First-principles data

We ran HSE06 on a neutral P vacancy (next to 4 Ga) in Ga7AlN6P2 (P3m1) (48-atom cell) and found that its mean density of states in a window of roughly ±0.4 eV centred on E_F is 0.079 states/eV per atom.

When a germanium-for-arsenic substitution in AsCu₃S₂Se₂ (Fmm2) (site fraction 1/4) is calculated with HSE06, the mean density of states in a window of roughly ±0.4 eV centred on E_F is 0.241 states/eV per atom.

We ran GGA-PBEsol on Cr (Im-3m) and found that its mean density of states in a window of roughly ±0.4 eV centred on E_F is 0.783 states/eV per atom.

We ran GGA-PBEsol on Au₂SrZn₂ (I4/mmm) and found that its mean density of states in a window of roughly ±0.4 eV centred on E_F is 0.410 states/eV per atom, its G_H is 17.73 GPa, its Young's modulus E in the Hill approximation is 49.28 GPa, its elastic stiffness constant C11 is 90.47 GPa, its elastic stiffness constant C12 is 55.08 GPa and its elastic stiffness constant C13 is 72.26 GPa.

We ran BEEF-vdW on a bromine-for-tellurium substitution in Bi₃Pt₂Te (P3̄) (site fraction 1/6) and found that its mean density of states in a window of roughly ±0.4 eV centred on E_F is 0.496 states/eV per atom.

When P₂Sb₂Ti (Amm2) is calculated with vdW-DF-cx, the mean density of states in a window of roughly ±0.4 eV centred on E_F is 0.470 states/eV per atom.

When a lead-for-aluminum substitution (site 1 of 3) in Ag₃Al₄Sr₂Zn (P4̄m2) (dopant: Pb, 12.5%) is calculated with r²SCAN, the mean density of states in a window of roughly ±0.4 eV centred on E_F is 0.431 states/eV per atom.

When a lanthanum-for-yttrium substitution in Ga₂YZn₂ (I4/mmm) (dopant: La, 11.1%) is calculated with HSE06 (remark: doubtful: differences from other cells or methods may come from unequal k-meshes, smearings or other settings), the mean density of states in a window of roughly ±0.4 eV centred on E_F is 0.227 states/eV per atom.

When A15 SnV₃ is calculated with LDA, the mean density of states in a window of roughly ±0.4 eV centred on E_F is 1.408 states/eV per atom.

When a neutral Hf vacancy (next to 4 C and 2 N) in Hf5CN4 (I4/mmm) (50-atom cell) is calculated with HSE06, the mean density of states in a window of roughly ±0.4 eV centred on E_F is 0.201 states/eV per atom.

We ran r²SCAN on a neutral vanadium vacancy (site 1 of 3) in FeMoV₆ (P4/mmm) (32-atom supercell) and found that its mean density of states in a window of roughly ±0.4 eV centred on E_F is 0.974 states/eV per atom.

When a scandium-for-hafnium substitution in ordered Hf₀.₅Ti₀.₅As₀.₅P₀.₅ (P6̄m2) (site fraction 1/8) is calculated with optB88-vdW, the mean density of states in a window of roughly ±0.4 eV centred on E_F is 0.382 states/eV per atom.

We ran LDA on a cobalt-for-iridium substitution in Ir₃Ru (P6₃/mmc) (site fraction 1/18) and found that its mean density of states in a window of roughly ±0.4 eV centred on E_F is 1.116 states/eV per atom, its spin polarization near the Fermi level is 0.70 %, its total spin magnetic moment of the cell is 1.379 Bohr magnetons and its largest local spin magnetic moment μ_spin is 1.000 Bohr magnetons.

When HfV (Pm3̄m) is calculated with PBEsol+SOC, the mean density of states in a window of roughly ±0.4 eV centred on E_F is 1.495 states/eV per atom, the largest local spin magnetic moment μ_spin is 1.660 Bohr magnetons and the maximum absolute site-resolved orbital moment m_orb is 0.119 Bohr magnetons.

When Sn substituting for Si in Rh2Si (Pnma) (1 in 8) is calculated with r2SCAN+SOC, the mean density of states in a window of roughly ±0.4 eV centred on E_F is 0.646 states/eV per atom.

When PtSe (Fm-3m) is calculated with LAK, the mean density of states in a window of roughly ±0.4 eV centred on E_F is 0.490 states/eV per atom.

We ran r2SCAN+D4 on Ca₂GaMg₃ (R3̄m) and found that its mean density of states in a window of roughly ±0.4 eV centred on E_F is 0.563 states/eV per atom.

When C substituting for N (site 1 of 5) in Hf2TiV2N5 (R3m) (1 in 20) is calculated with r²SCAN, the mean density of states in a window of roughly ±0.4 eV centred on E_F is 0.496 states/eV per atom, the spin polarization near the Fermi level is 44.99 % and the largest local spin magnetic moment μ_spin is 1.750 Bohr magnetons.

We ran r²SCAN on a tantalum-for-cobalt substitution in Heusler AlCo₂Ti (Fm3̄m) (dopant: Ta, 25%) and found that its mean density of states in a window of roughly ±0.4 eV centred on E_F is 0.716 states/eV per atom, its spin polarization near the Fermi level is 5.10 %, its total spin magnetic moment of the cell is 2.521 Bohr magnetons and its largest local spin magnetic moment μ_spin is 1.403 Bohr magnetons.

We ran r²SCAN on HfIrRhSn (I-4m2) (remark: doubtful) and found that its mean density of states in a window of roughly ±0.4 eV centred on E_F is 0.367 states/eV per atom.

We ran OFR2 on a sodium-for-barium substitution in cubic BaMoO₃ (dopant: Na, 7.14%) and found that its mean density of states in a window of roughly ±0.4 eV centred on E_F is 0.401 states/eV per atom.

We ran GGA-PBEsol on Fe₃Mn₃Ni (R3m) (remark: doubtful) and found that its mean density of states in a window of roughly ±0.4 eV centred on E_F is 1.205 states/eV per atom, its spin polarization near the Fermi level is 14.64 % and its largest local spin magnetic moment μ_spin is 2.297 Bohr magnetons.

When a neutral arsenic vacancy (site 4 of 6) in As₆Mo₃Nb (Cm) (30-atom supercell) is calculated with HISS, the mean density of states in a window of roughly ±0.4 eV centred on E_F is 0.320 states/eV per atom.

We ran LDA on AsPd₅Sc (P4/mmm) and found that its mean density of states in a window of roughly ±0.4 eV centred on E_F is 0.254 states/eV per atom.